Simulation summary

compound; symmetry; expt.; theory; result
P; Pm; P (black phosphorus, Cmce): hole mass 0.146 m_e (single crystal, cyclotron mass, field perpendicular to bc plane, 1.3-3.2 meV, cyclotron resonance); r²SCAN+rVV10; "CB effective mass mn* within the layers 0.48 m_e; electron density-of-states effective mass 2.5 m_e; effective density of states for electrons at T = 300 K 9.8e+19 cm^-3; splitting between the lowest and second-lowest conduction bands 0.04 eV; effective mass of holes 0.70 m_e; hole effective mass parallel to the layers 0.52 m_e"
ScIrGa2; P21/m; -; r2SCAN meta-GGA; "ε′(633 nm) -4.7; optical dielectric constant (imaginary part, 633 nm) 17"